| compound | symmetry | system | experiment | theory | remark | result |
|---|---|---|---|---|---|---|
| ScNbSb | I4/mmm | - | - | DFT-r2SCAN | - | formation energy -0.71 eV per atom |
| magnesium manganese oxide Mg3MnO4 | I4/mmm, tetragonal | - | - | r²SCAN+U | without scattering by spins | lattice thermal conductivity along a at 300 K by the Boltzmann equation in r2SCAN+U 20.42 W/(m K); lattice thermal conductivity along b at 300 K by the Boltzmann equation in r2SCAN+U 20.42 W/(m K); lattice thermal conductivity along c at 300 K by the Boltzmann equation in r2SCAN+U 19.60 W/(m K); lattice thermal conductivity in its best direction at 300 K by the Boltzmann equation in r2SCAN+U 20.42 W/(m K); mean lattice thermal conductivity with one isotope of each element at 300 K by the Boltzmann equation in r2SCAN+U 20.59 W/(m K) |
| B2 MnNi | Pm-3m, cubic | - | - | DFT-r2SCAN | - | largest atomic moment 3.79 μB; magnetisation 2.25 T; size of the spin polarisation at Fermi level 38 %; lead of parallel spins over the best other order 141 meV per magnetic atom |
| PrTl3 intermetallic | Pm-3m, cubic | - | - | DFT-r2SCAN | 4f moments left out | net magnetic moment 0.00 μB per atom |
| calcium palladium arsenide Ca2Pd6As3 | P-62m, hexagonal | (21-30) surface plane | - | DFT-r2SCAN | - | surface energy 1.04 J/m² |
| Ca4Bi2O9 | P-3c1 | - | - | DFT-r2SCAN | - | density 5.53 g/cm³; energy above competing phases 7 meV/atom; cohesive energy 4.82 eV/atom |
| palladium (Pd) | - | (111) surface plane | Pd (fcc, Fm-3m): mean surface energy 2.1 J/m² | DFT-PBEsol | - | surface energy 1.70 J/m² |
| FeV3(PO4)6 | R3, rhombohedral | - | - | r²SCAN+U | the magnetic order is undecided | largest atomic moment 4.09 μB; magnetisation 0.14 T; lead of parallel spins over the best other order 0.0 meV per magnetic atom |